Calculated properties

According to PET-OMat-S (machine-learned potential), Ni4SiGe3 (P21/m, no. 11) has a VRH shear modulus G of 54.97 GPa, an isotropic Young's modulus in the Voigt–Reuss–Hill (VRH) scheme of 145.8 GPa, a highest phonon frequency at q = 0 for the cell used in the calculation of 362.0 cm⁻¹, an isotropic Poisson ratio (VRH) of 0.326, a v_L (polycrystal) of 5.325 km s⁻¹ and a speed of sound (shear waves, polycrystal) of 2.703 km s⁻¹.
According to PET-OMat-S (machine-learned potential), marcasite-type RuP2 (Pnnm, no. 58) has a VRH shear modulus G of 135.0 GPa, an isotropic Young's modulus in the Voigt–Reuss–Hill (VRH) scheme of 327.2 GPa, an isotropic Poisson ratio (VRH) of 0.212, a v_L (polycrystal) of 7.763 km s⁻¹, a speed of sound (shear waves, polycrystal) of 4.693 km s⁻¹ and a θ_D^el of 630.2 K.
At the PET-OMAD-S (machine-learned potential) level, WMoGe2Si2 (Cmmm) shows a VRH shear modulus G of 147.9 GPa, an isotropic Young's modulus in the Voigt–Reuss–Hill (VRH) scheme of 354.1 GPa, an isotropic Poisson ratio (VRH) of 0.197, a v_L (polycrystal) of 6.441 km s⁻¹, a speed of sound (shear waves, polycrystal) of 3.958 km s⁻¹ and a θ_D^el of 538.2 K.
According to MACE-MPA-0 (machine-learned potential), Al3TaTi2 (Pmmm, no. 47) has a VRH shear modulus G of 68.90 GPa and an isotropic Young's modulus in the Voigt–Reuss–Hill (VRH) scheme of 178.6 GPa.
At the PET-OMat-S (machine-learned potential) level, Ti2NbMoSi8 (C222) shows a VRH shear modulus G of 120.4 GPa, an isotropic Young's modulus in the Voigt–Reuss–Hill (VRH) scheme of 290.6 GPa, a highest phonon frequency at q = 0 for the cell used in the calculation of 429.8 cm⁻¹ and a ΔH_mix relative to TiMoSi4 (F222) and TiNbSi4 (F222) of -2.425 meV/atom.
At the DFT-LDA level, zincblende SiGe shows a VRH shear modulus G of 62.56 GPa, an isotropic Young's modulus in the Voigt–Reuss–Hill (VRH) scheme of 151.0 GPa, an elastic tensor component C11 of 148.9 GPa, an elastic tensor component C12 of 54.28 GPa and an elastic tensor component C44 of 75.43 GPa.
According to PET-OMat-S (machine-learned potential), W2PN3 (Cm, no. 8) has a VRH shear modulus G of 152.4 GPa, an isotropic Young's modulus in the Voigt–Reuss–Hill (VRH) scheme of 387.6 GPa, a highest phonon frequency at q = 0 for the cell used in the calculation of 1035 cm⁻¹, a ΔH_mix relative to WN2 (P-6m2) and WP2 (P-6m2) of 104.4 meV/atom, an isotropic Poisson ratio (VRH) of 0.272 and a v_L (polycrystal) of 6.684 km s⁻¹.
According to DFT (PBEsol), GaAlIn2AsSb3 (Amm2, no. 38) (remark: doubtful) has a VRH shear modulus G of 24.44 GPa, an isotropic Young's modulus in the Voigt–Reuss–Hill (VRH) scheme of 62.97 GPa, an isotropic Poisson ratio (VRH) of 0.288, an empirically predicted hardness H_V of 3.691 GPa, a v_L (polycrystal) of 3.946 km s⁻¹ and a speed of sound (shear waves, polycrystal) of 2.153 km s⁻¹.
According to SevenNet-0 (machine-learned potential), Mo2AsP (Pmn21, no. 31) has a VRH shear modulus G of 46.35 GPa, an isotropic Young's modulus in the Voigt–Reuss–Hill (VRH) scheme of 127.7 GPa, an isotropic Poisson ratio (VRH) of 0.378, a v_L (polycrystal) of 5.505 km s⁻¹, a speed of sound (shear waves, polycrystal) of 2.439 km s⁻¹ and a θ_D^el of 326.1 K.
At the PET-MAD-S 1.6 (machine-learned potential) level, VTa2B6 (R-3m, no. 166) shows a VRH shear modulus G of 219.9 GPa, an isotropic Young's modulus in the Voigt–Reuss–Hill (VRH) scheme of 504.5 GPa, a highest phonon frequency at q = 0 for the cell used in the calculation of 877.6 cm⁻¹, a ΔH_mix relative to VB2 (P6/mmm) and TaB2 (P6/mmm) of 8.054 meV/atom, an isotropic Poisson ratio (VRH) of 0.147 and a v_L (polycrystal) of 7.243 km s⁻¹.
At the PET-OMAD-S (machine-learned potential) level, GaAlAsBi (R3m, no. 160) shows a VRH shear modulus G of 23.21 GPa, an isotropic Young's modulus in the Voigt–Reuss–Hill (VRH) scheme of 60.12 GPa, an elastic tensor component C11 of 79.76 GPa, an elastic tensor component C12 of 30.16 GPa, an elastic tensor component C13 of 32.47 GPa and an elastic tensor component C33 of 91.38 GPa.
At the PET-OMat-S (machine-learned potential) level, Nb7TiN8 (Pmm2, no. 25) shows a VRH shear modulus G of 163.1 GPa, an isotropic Young's modulus in the Voigt–Reuss–Hill (VRH) scheme of 416.4 GPa and an isotropic Poisson ratio (VRH) of 0.277.
At the PET-MAD-S 1.6 (machine-learned potential) level, WTiRu2O8 (Cmm2) shows a VRH shear modulus G of 98.51 GPa and an isotropic Young's modulus in the Voigt–Reuss–Hill (VRH) scheme of 259.1 GPa.
According to Stillinger-Weber (force field), Hg5SSe4 (R3m, no. 160) has a VRH shear modulus G of 19.75 GPa, an isotropic Young's modulus in the Voigt–Reuss–Hill (VRH) scheme of 52.87 GPa, an elastic tensor component C11 of 83.66 GPa, an elastic tensor component C12 of 41.85 GPa, an elastic tensor component C13 of 38.59 GPa and an elastic tensor component C33 of 86.34 GPa.
According to PET-OMAD-S (machine-learned potential), Pb3SiGe4 (P-43m) has a VRH shear modulus G of 16.67 GPa, an isotropic Young's modulus in the Voigt–Reuss–Hill (VRH) scheme of 44.66 GPa, a highest phonon frequency at q = 0 for the cell used in the calculation of 313.6 cm⁻¹ and a ΔH_mix relative to SiGe (F-43m) and PbGe (F-43m) of 40.59 meV/atom.
According to MACE-MPA-0+D3(BJ) (machine-learned potential), Zn3HgMg2O6 (C2, no. 5) has a VRH shear modulus G of 33.01 GPa, an isotropic Young's modulus in the Voigt–Reuss–Hill (VRH) scheme of 90.46 GPa, a highest phonon frequency at q = 0 for the cell used in the calculation of 526.8 cm⁻¹, a ΔH_mix relative to MgZnO2 (P-4m2) and HgZnO2 (P-4m2) of 5.766 meV/atom, an isotropic Poisson ratio (VRH) of 0.370 and a v_L (polycrystal) of 5.237 km s⁻¹.